DFT-LDA predicts that AlN ((0001) biaxial strain, ε = -0.5%) has a ΔE vs. the undeformed cell of 0.740 meV/atom and an average in-plane stress (σxx + σyy)/2 (tensile > 0) of -2.392 GPa. DFT (PBEsol) predicts that rhombohedral ordered InGa0.5Al0.5O3 [R3, rhombohedral] ((11-20) biaxial strain, ε = +0.75%) has a ΔE vs. the undeformed cell of 0.978 meV/atom and an average in-plane stress (σxx + σyy)/2 (tensile > 0) of 2.191 GPa. PET-OMAD-S+D3(BJ) (machine-learned potential) predicts that monoclinic SnSi3CGe3 [Cm, monoclinic] (uniaxially strained by +2% along [100], zero transverse strain) has a ΔE vs. the undeformed cell of 3.755 meV/atom and a σ_uniaxial (tensile > 0) of 3.125 GPa. DFT (PBE) gives a nanosheet of C (-1% in-plane biaxial strain) (remark: doubtful: it includes the strain energy of another functional's geometry) a ΔE vs. the undeformed cell of 13.06 meV/atom.